DFT results

r2SCAN+U run on PbMnIrO6 in No. 163 finished: me* in the ab plane = 13 mₑ
r²SCAN run on Mg3W2Al18 in No. 227 finished: D(EF) = 0.24 per eV per atom